At the PBEsol level, a (110)-oriented surface of VFe4Pt5 intermetallic in P4/mmm (7.6 Å film) (remark: doubtful) shows a surface energy σ of 2.64 J m⁻².
According to optB88-vdW, a two-dimensional crystal of HfSe2TaTe2 in C2/m (2 layers) has a theoretical band gap Eg of 0.00 eV.
According to SevenNet-0+D3(BJ) (machine-learned potential), the neutral oxygen vacancy in a sheet of CaCl2O4 (28-atom cell, from the pure elements) has a formation energy of 0.49 eV.
According to HSE06, the (11-20) surface of Zr2TaMoC4 in R3m (6.4 Å film) (remark: doubtful: it includes the strain energy of another functional's geometry) has a surface energy σ of 3.10 J m⁻².
At the r2SCAN+D3(BJ)-ATM+SOC level, the neutral vanadium vacancy in niobium vanadium tungsten carbide Nb2VWC3 in R3m (28-atom cell) shows an average DOS within approximately ±0.4 eV of the Fermi level of 0.439 states/eV per atom.
According to HSE06, a (0001) thin film of Sc4Pd2Ag intermetallic (about 15 Å thick (on the ordered crystal's own axes), with Zr for the outermost Sc) has a theoretical band gap Eg of 0.00 eV.
At the PBEsol level, La substituting for Er in ErMn2Si2 in I4/mmm (1 in 5) shows an energy of substitution of 0.28 eV.
At the r2SCAN level, a CFe2Sc2Sn2(010) slab in C2/m (5.1 Å film) shows a ⟨dNN⟩ of 2.155 angstrom, an extent of the slab's atomic coordinates along the surface normal of 3.605 angstrom and a shortest interatomic distance d_min of 1.776 angstrom.
According to PET-MAD-S 1.6 (machine-learned potential), Br2Cl2FrK2Rb in P2/m has a heat of formation of -2.12 eV atom⁻¹.
At the PBEsol level, the (0001) surface of Cs2CeCl6 in P-3m1 (12.0 Å film) shows a valence band maximum below the vacuum level of 6.96 eV.
At the PBEsol level, Mo3Ru5 intermetallic in P-6m2 shows a volume per atom of 14.1 A^3/atom.
At the HSE06 level, the (101) surface of Fe6Co2N in I4/mmm (4.1 Å film) shows an electron work function of 4.51 eV.
According to HSE06, a neutral Rh-on-Sn antisite (4-fold site) in SrRh2Sn2 in P4/nmm (30-atom cell, from the pure elements) (remark: doubtful: it includes the strain energy of another functional's geometry) has a formation energy of 1.45 eV.
According to PBEsol, a (010)-oriented surface of scandium cobalt sulfide Sc7Co2S2 in Imm2 (20.3 Å film) has an electron work function of 3.89 eV.
According to DD-RSH-CAM, Cs2GeSe3 in C2/m has a theoretical largest energy gap near the Fermi level of 3.835 eV and a theoretical HOMO-LUMO gap of 3.835 eV.
At the TM level, S substituting for O (site 1 of 4) in Ba2Ta5O9 in P4/mmm (1 in 18) (remark: doubtful: it includes the strain energy of another functional's geometry) shows an energy of substitution of 5.28 eV.
At the r2SCAN+SOC level, the (10-10) surface of SrRh2 in P63/mmc (4.7 Å film) shows an average DOS within approximately ±0.2 eV of the Fermi level of 1.102 states/eV per atom.
According to HSE06, a (001) thin film of ordered Cd0.5Hg0.5Te (about 12 Å thick (on the ordered crystal's own axes), with Se for the outermost Te) has a theoretical band gap Eg of 1.34 eV.
According to WC, a (001)-oriented surface of nickel tin arsenide Ni5SnAs2 in Immm (11.1 Å film) has an average DOS within approximately ±0.2 eV of the Fermi level of 0.681 states/eV per atom.
According to HSE06, the lithium iridium oxide Li4IrO4 in I4/m (remark: not the ground state) has a volume per atom of 10.5 A^3/atom.
At the r2SCAN+D3(BJ) level, a substitutional selenium impurity at the sulfur site in O3S in P21/c (1 in 8) shows a unit cell dimension a of 6.132 angstrom, a unit-cell edge length b of 4.080 angstrom, a c-axis length of 8.980 angstrom, an average distance from the dopant site to its 2 nearest neighbors of 1.578 angstrom and an atomic volume change ΔΩ/Ω0 of 1.678 %.
According to r2SCAN, a substitutional tin impurity at the titanium site (next to 3 C and 3 N) in CMo2N3Ti2 in P3m1 (1 in 8) has a maximum local spin moment of 0.290 μB.
According to PBEsol+DMFT, a substitutional palladium impurity at the copper site in VCuGa2 intermetallic in P4/mmm (1 in 8) has a maximum long-time d-shell magnetic moment in the paramagnetic phase of 0.330 μB and a maximum instantaneous local moment of a d shell of 1.938 μB.
At the HSE06 level, the neutral silicon vacancy (next to 6 Hf and 3 Ti) in hafnium titanium silicide HfTiSi in P31m (27-atom cell) shows an average DOS within approximately ±0.4 eV of the Fermi level of 0.442 states/eV per atom.
According to PBEsol, Ni substituting for Co in TiRhCoIn in I-4m2 (1 in 8) has an energy of substitution of -0.05 eV.
According to r2SCAN+D3(BJ), a neutral C interstitial in Ca8AuBi5 in I-4 (28-atom cell) (remark: doubtful) has a theoretical largest energy gap near the Fermi level of 0.232 eV.
At the HSE06 level, As substituting for Se in CdHgSe2 in I-42d (1 in 16) shows a theoretical largest energy gap near the Fermi level of 0.426 eV and a theoretical HOMO-LUMO gap of 0.000 eV.
At the r2SCAN level, CdGeK2O4 in I-4 shows an average electron effective mass of 0.41 m0.
At the r2SCAN level, an AsMo2S2(010) slab in P21/m (7.9 Å film) shows an average DOS within approximately ±0.2 eV of the Fermi level of 0.312 states/eV per atom.
According to LDA, Y2PdGa intermetallic in Fm-3m has a K0 of 93 GPa.
At the LDA level, a (11-20)-oriented surface of hafnium telluride HfTe in P-6m2 (9.2 Å film) (remark: doubtful: it includes the strain energy of another functional's geometry) shows a surface energy σ of 1.29 J m⁻².
According to PET-OMAD-S (machine-learned potential), Ag2GeSTe2 in Cmc21 has a volume per atom of 26.9 A^3/atom.